Computed values

When a nanosheet of monoclinic Ta4Co2PdSe12 (C2/m, No. 12) (2 layers) is calculated with rVV10, the workfunction is 5.26 eV.

When trigonal Zn2SrF6 (P-31m, No. 162) is calculated with PBEsol (remark: doubtful), the hole effective mass (harmonic mean over directions) is 4.893 m_0.

We ran HISS+SOC on the (100) surface of monoclinic PdBaO3 (C2/m, No. 12) (9.7 Å film) and found that its IP is 5.66 eV.

When a nanosheet of monoclinic TiNb2Se6 (C2/m, No. 12) (2 layers) is calculated with r2SCAN+D3(BJ), the cleaving energy is 0.49 J/m^2.

We ran r2SCAN on a Ni_Ta[0] center in tetragonal NiCo2Ta (P4/mmm, No. 123) (32-atom cell) and found that its mean outward relaxation of the nearest neighbours around the defect is -0.037 Å and its maximum change in position of a host atom is 0.042 Å.

We ran HSE06 on the (100) surface of tetragonal FeCa4O5 (I4/m, No. 87) (11.0 Å film) and found that its magnetic moment is 0.40 μ_B/atom.

We ran HSE06 on orthorhombic SnAuPd2Cu4 (Amm2, No. 38) and found that its cell volume per atom is 14.5 Å3/atom.

We ran HSE06 on a V_Se[0] center in cubic Ga3Se4 (P-43m, No. 215) (28-atom cell) and found that its DOS within ~0.4 eV of EF is 0.008 states/eV per atom.

We ran optB88-vdW on In substituting for Zn (site 2 of 8) in Zn8S3Se4Te (P3m1) (1 in 24) (remark: doubtful: it includes the strain energy of another functional's geometry) and found that its energy of substitution is 1.57 eV.

When a Sc_Ti center (site 2 of 2) in hexagonal InTi4C2P (P-6m2, No. 187) (1 in 16) is calculated with HISS, the DOS within ~0.4 eV of EF is 0.336 states/eV per atom.

We ran PBEsol on a Mg_In center in trigonal In3AgPdIrY3 (P3, No. 143) (1 in 9) and found that its DOS within ~0.4 eV of EF is 0.568 states/eV per atom.

When Na2S2O7 (P-1) is calculated with HSE06, the theoretical max. energy gap near EF is 7.334 eV and the theoretical ε(lowest unoccupied) − ε(highest occupied) is 7.334 eV.

We ran r2SCAN on a N_O center (site 1 of 2) in rhombohedral TaLa2NaO6 (R3, No. 146) (1 in 24) and found that its theoretical max. energy gap near EF is 2.638 eV and its theoretical ε(lowest unoccupied) − ε(highest occupied) is 1.469 eV.

When an O_i[0] center in tetragonal SnRu2Zr (P4/mmm, No. 123) (32-atom cell) is calculated with HSE06, the theoretical ε(lowest unoccupied) − ε(highest occupied) is 0.061 eV.

When an Au_Zn center in rhombohedral Zn2Mg7Ca3 (R-3m, No. 166) (1 in 8) is calculated with OFR2, the DOS within ~0.4 eV of EF is 0.582 states/eV per atom.

When the (110) surface of cubic InPdPtY (F-43m, No. 216) (4.7 Å film) is calculated with HSEsol, the workfunction is 3.34 eV.